DFT results

Crystal, Functional, Remark, n-type Schottky barrier height [eV], p-type Schottky barrier height [eV]
"Si(001) contacted by Er5Si3, with segregated C", r2SCAN with HSE06 band edges, this method failed its lab check; 4f levels left out, 0.22, 0.90
Cd2SeTe(001) contacted by Sc3Si5, r2SCAN with HSE06 band edges, this method failed a lab check: a barrier's change between two contacts on one III–V crystal; this method failed a lab check: a barrier's change between two nitrides or other such compounds on Si or Ge, -0.26, 1.35